| crystal | theory | remark | G_ads (harmonic), 10 Pa, 200 °C [eV] | G_ads (harmonic), 10 Pa, 300 °C [eV] | G_ads (harmonic), 10 Pa, 400 °C [eV] |
|---|---|---|---|---|---|
| PhMe adsorbed on Mo(110) | rev-vdW-DF2 | this method missed its lab check on binding energies | -1.22 | -0.93 | -0.64 |